{"formula": "amorphous Ga-Zn oxide (Ga:Zn = 1:2)", "case": "O atom (of a hydroxyl; neighbours Zn at 1.96 Å (which has 4 O), Zn at 2.02 Å (4 O), Zn at 2.27 Å (4 O); H at 0.990 Å; 0.99 Å from the defect) at interstitial H (charge +1; as a hydroxyl; nearest metals Zn at 2.3 Å, Zn at 2.5 Å, Ga at 2.6 Å, Zn at 2.8 Å and Ga at 2.9 Å)", "xc": "r²SCAN", "remark": "such values missed their lab check; a learned potential made the glass; includes a lasting rearrangement of the glass", "quadrupole coupling C_Q of ¹⁷O [MHz]": -4.20, "field-gradient asymmetry η": 0.22}
{"formula": "amorphous InGaZnO_x (In/Ga/Zn molar ratio 3/2/1)", "case": "O atom (bonded to 3 In and 1 Zn; 2.82 Å from the defect) at interstitial H (charge +1; as a hydroxyl; nearest metals Ga at 2.5 Å, In at 2.6 Å, In at 2.8 Å, In at 3.1 Å and In at 3.3 Å)", "xc": "LAK on r2SCAN geometries", "remark": "such values missed their lab check; a learned potential made the glass", "quadrupole coupling C_Q of ¹⁷O [MHz]": -2.33}
{"formula": "a-InGaO (In:Ga = 1:5)", "case": "O atom (neighbours Ga at 1.88 Å (which has 4 O), Ga at 1.89 Å (4 O), Ga at 1.98 Å (4 O); 2.21 Å from the defect) at an O vacancy (charge +2; the missing O was bonded to 1 In and 2 Ga; nearest metals Ga at 2.1 Å, Ga at 2.4 Å, In at 2.5 Å, Ga at 3.6 Å and Ga at 3.6 Å)", "xc": "HSE06 on r2SCAN geometries", "remark": "such values missed their lab check; a learned potential made the glass; includes a lasting rearrangement of the glass", "quadrupole coupling C_Q of ¹⁷O [MHz]": 7.23, "field-gradient asymmetry η": 0.43}
{"formula": "amorphous InGaZnO_x (In/Ga/Zn molar ratio 4/1/1)", "case": "O atom (bonded to 3 In and 1 Zn at 1.99 to 2.23 Å), melt-quench model no. 6, without defects", "xc": "r2SCAN with semicore states", "remark": "such values missed their lab check; a learned potential made the glass", "quadrupole coupling C_Q of ¹⁷O [MHz]": -2.24}
{"formula": "a-GaZnO (Ga:Zn = 2:1)", "case": "O atom (bonded to 3 Ga; 2.47 Å from the defect) at interstitial H (charge -1; as a hydroxyl; nearest metals Ga at 2.4 Å, Zn at 2.5 Å, Zn at 3.1 Å, Ga at 3.1 Å and Zn at 3.2 Å)", "xc": "LAK on r2SCAN geometries", "remark": "such values missed their lab check; a learned potential made the glass; it may ionize in a larger cell; metals trap two of the electrons", "quadrupole coupling C_Q of ¹⁷O [MHz]": 5.46}
{"formula": "amorphous Ga2O3", "case": "O atom (bonded to 3 Ga; 2.81 Å from the defect) at interstitial H (charge +1; as a hydroxyl; nearest metals Ga at 2.5 Å, Ga at 2.5 Å, Ga at 2.6 Å, Ga at 2.8 Å and Ga at 2.8 Å)", "xc": "r²SCAN", "remark": "such values missed their lab check; a learned potential made the glass", "quadrupole coupling C_Q of ¹⁷O [MHz]": -4.11, "field-gradient asymmetry η": 0.86}
{"formula": "amorphous In-Ga-Zn oxide (In:Ga:Zn = 3:1:2)", "case": "O atom (bonded to 1 Ga and 3 Zn; 3.61 Å from the defect) at an O vacancy (charge +2; the missing O was bonded to 1 In, 1 Ga and 1 Zn; nearest metals Zn at 1.8 Å, Ga at 2.0 Å, In at 2.6 Å, In at 3.3 Å and In at 3.4 Å)", "xc": "LAK on r2SCAN geometries", "remark": "such values missed their lab check; a learned potential made the glass; the structure isn't a minimum in HSE06", "quadrupole coupling C_Q of ¹⁷O [MHz]": -3.13}
{"formula": "amorphous InGaZnO4 (cooled at 3 K/ps)", "case": "O atom (bonded to 1 In and 2 Ga; 3.65 Å from the defect) at an O vacancy (charge +2; the missing O was bonded to 2 Ga and 2 Zn; nearest metals Ga at 2.1 Å, Zn at 2.2 Å, Zn at 2.3 Å, Ga at 2.4 Å and In at 3.4 Å)", "xc": "HSE06 on r2SCAN geometries", "remark": "such values missed their lab check; a learned potential made the glass", "quadrupole coupling C_Q of ¹⁷O [MHz]": 5.48}
{"formula": "amorphous InGaZnO_x (In/Ga/Zn molar ratio 1/3/6)", "case": "O atom (bonded to 1 Ga and 3 Zn; 3.37 Å from the defect) at interstitial H (charge -1; as a hydroxyl; nearest metals Zn at 2.4 Å, Ga at 2.4 Å, Zn at 2.5 Å, Zn at 2.6 Å and Ga at 2.6 Å)", "xc": "r²SCAN", "remark": "such values missed their lab check; a learned potential made the glass; metals trap two of the electrons, and in HSE06 such forms are almost never as stable as charge +1; includes a lasting rearrangement of the glass", "quadrupole coupling C_Q of ¹⁷O [MHz]": 2.74, "field-gradient asymmetry η": 0.44}
{"formula": "a-GaZnO (Ga:Zn = 1:1)", "case": "O atom (bonded to 3 Zn; 3.55 Å from the defect) at interstitial H (charge -1; as a hydroxyl; nearest metals Zn at 2.4 Å, Zn at 2.4 Å, Zn at 2.6 Å, Zn at 2.7 Å and Zn at 3.2 Å)", "xc": "HSE06 on r2SCAN geometries", "remark": "such values missed their lab check; a learned potential made the glass; metals trap two of the electrons; includes a lasting rearrangement of the glass", "quadrupole coupling C_Q of ¹⁷O [MHz]": 5.00}
{"formula": "a-InZnO (In:Zn = 1:3)", "case": "O atom (bonded to 1 In and 4 Zn; 3.95 Å from the defect) at an O vacancy holding one H (charge -1; as H on metal; the missing O was bonded to 1 In and 3 Zn; nearest metals In at 1.5 Å, Zn at 1.8 Å, Zn at 1.9 Å, Zn at 2.2 Å and In at 3.3 Å)", "xc": "LAK on r2SCAN geometries", "remark": "such values missed their lab check; a learned potential made the glass; it may ionize in a larger cell; metals trap two of the electrons, and in HSE06 such forms are almost never as stable as charge +1; the sign means little, as η is near 1", "quadrupole coupling C_Q of ¹⁷O [MHz]": -1.55}
{"formula": "a-InZnO (In:Zn = 5:1)", "case": "O atom (bonded to 3 In and 1 Zn; 3.14 Å from the defect) at an O vacancy (charge 0; the missing O was bonded to 3 In; nearest metals In at 1.7 Å, In at 1.8 Å, In at 2.1 Å, In at 3.5 Å and In at 3.8 Å)", "xc": "r²SCAN", "remark": "such values missed their lab check; a learned potential made the glass; it may ionize in a larger cell", "quadrupole coupling C_Q of ¹⁷O [MHz]": 1.47, "field-gradient asymmetry η": 0.30}